Computed values

GGA-PBEsol run on Q³ α-cristobalite SiO2(101) surface (4.9 SiOH nm⁻²), band of the Si-O stretch of OH bonded to Hf and Si (one mode per cell) at the reacting site before the step O-HfCl(OH)2* + H2O → O-Hf(OH)3* + HCl (earlier: HfCl4 binds at O-H and loses Cl as HCl, then H2O replaces the grafted group's Cl with OH, releasing HCl (twice)), 1.6 nm² supercell (remark: not checked against measurements) finished: IR intensity per cell with the field normal to the surface = 40 km/mol